First-principles data

r²SCAN gives LiTaO3 (lithium tantalate) (#161) (LiNbO3 structure, under uniaxial compressive stress along [0001]) (remark: past the first instability in r2SCAN) a minimum Ta–O distance at maximum stress among atoms that are neighbors in the unstrained crystal of 1.94 angstrom, a max. Ta-O interatomic distance at max. stress (zero-strain neighbor list) of 2.11 angstrom, a minimum Li–O distance at maximum stress among atoms that are neighbors in the unstrained crystal of 1.93 angstrom and a max. Li-O interatomic distance at max. stress (zero-strain neighbor list) of 1.97 angstrom.
PBE0-D3(BJ) predicts that gaseous TaO(OEt)3 has a closest Ta-O separation between the central atom and its ligands of 1.726 angstrom, a maximum Ta-O distance between the central atom and its ligands of 1.887 angstrom, a central Ta atomic charge from intrinsic atomic orbitals of 1.75 e and a net atomic charge of the central tantalum atom by Bader partitioning of 2.85 e.